Computed values

When Pd2AuBi4 (R-3m) is calculated with DFT (r2SCAN), the N(E) within ~0.2 eV of E_F is 0.370 states/eV per atom.

We ran DFT (r2SCAN) on HoAs2O4I (P4/mmm, tetragonal) and found that its formation energy per atom is -1.8 eV/atom.

When SnSiP2 (I-42d) is calculated with DFT (r2SCAN), the N(E) within ~0.2 eV of E_F is 0.118 states/eV per atom.

We ran r2SCAN+D3(BJ) on Y2OIBr (C2/m, monoclinic) and found that its formation energy per atom is -2.5 eV/atom.

We ran DFT (r2SCAN) on La3Au3Sb2AsH3 (R3, rhombohedral) and found that its formation energy per atom is -0.9 eV/atom.

When Ba4PtLi (C2/m) is calculated with r2SCAN+rVV10, the formation energy per atom is -0.3 eV/atom.

We ran HSE06+D3 on HfSn2SSe5 (P3m1) (remark: doubtful: two programs disagree under rev-vdW-DF2) and found that its hole effective mass (harmonic mean over directions) is 0.494 m_e.

When Rb2CdSnTe4 (I-42m, tetragonal) is calculated with DFT (r2SCAN), the formation energy per atom is -0.8 eV/atom.